{"compound": "Sn2Au3Co3", "space_group": "Pm, #6", "system": "+1% [010] uniaxial strain", "method": "GGA-PBEsol", "volume [Å³/atom]": 15.6}
{"compound": "HfLa2CaO6", "space_group": "P-6m2, #187", "method": "AM05", "mean electron effective mass [m_e]": 0.79}
{"compound": "MoTa7", "space_group": "I4/mmm, #139", "method": "PET-OMat-S (machine-learned potential)", "formation energy [eV/atom]": -0.03}
{"compound": "CAtN", "space_group": "R3m, #160", "method": "r2SCAN+D3(BJ)", "formation energy [eV/atom]": 0.42}